First-principles data

Sb6Te3Se in Pm
functional: SG4
remark: doubtful: the cells may differ in a second way, such as a distortion that only some of them made, so their differences needn't come from the stated change
alloy formation enthalpy from the R-3m parent compounds Sb3Te2 and Sb3Se2: 3.199 meV per atom

Sb6TeSe3 in Pm
functional: PET-MAD-S 1.6 (machine-learned potential)
remark: doubtful
alloy formation enthalpy from the R-3m parent compounds Sb3Te2 and Sb3Se2: 3.182 meV per atom